Calculations on a Se vacancy with added O near the interface of amorphous Al2O3 on monolayer WSe2 (1.6 Å into the monolayer WSe2 from interface 1) with HISS (remark: one site in one model; a metastable level in HSE06; includes a wider rearrangement of the stack; an unsure charge correction; the same calculation in HSE06 missed its lab check) yield a CTL (-1/-2) referenced to the VBM of single-layer WSe2 of 1.35 eV.
Calculations on an O dangling bond (backed by one Hf) near the interface of amorphous HfO2 on monolayer WSe2 (1.3 Å into the amorphous HfO2 from interface 1) with HISS (remark: one site in one model; a metastable level in HSE06; includes a wider rearrangement of the stack; the same calculation in HSE06 missed its lab check) yield a CTL (+1/0) referenced to the VBM of single-layer WSe2 of 0.29 eV.
Calculations on F at an N vacancy near the interface of hexagonal BN with monolayer WSe2 (1.9 Å into the h-BN from interface 1) with HSE06+D3(BJ) (remark: one site in one model; one charge is only metastable; includes a wider rearrangement of the stack; its depth differs with its charge; this method missed its lab check) yield a CTL (+1/0) referenced to the VBM of single-layer WSe2 of -0.44 eV.